* BaMgO$_2$ (P3$_1$21): hybrid DFT (HSE06) volume 17 Å³ per atom
* ordered RbCuS$_{0.5}$Se$_{0.5}$ (Amm2): DFT (r2SCAN) static permittivity 7
* NbWSSe$_3$ (P3m1), +0.8% biaxial strain in the (0001) plane: HSE06+D3(BJ) computed band gap 0.0 eV
* InPtPd2 (P4/mmm): DFT (r2SCAN) resistivity times mean free path, ρλ (in the basal plane) 11.40 10⁻¹⁶ Ω m², resistivity times mean free path, ρλ (along c) 8.683 10⁻¹⁶ Ω m²
* YInO3 (Pnma), -0.8% biaxial strain in the (010) plane: DFT (r2SCAN) lattice constant a 5.761 Å, lattice constant b 8.211 Å, lattice constant c 5.440 Å, density 6.497 g/cm³, mean distance to the nearest neighbour 2.160 Å, shortest distance from In to its first shell of neighbours 2.121 Å
* AuCuF$_6$ (R-3): PBE0 (remark: doubtful) computed band gap 1.2 eV
* W$_4$CuAgAl$_6$ (C2/m): DFT (LDA) density of states within about 0.4 eV of the Fermi level 0.547 states/eV per atom
* ordered GaAlTe$_{1.5}$S$_{1.5}$ (Cm): rVV10 lattice constant a 20.31 Å, lattice constant b 3.951 Å, lattice constant c 6.282 Å, density 4.432 g/cm³, mean distance to the nearest neighbour 2.439 Å, β of the conventional cell 91.46 °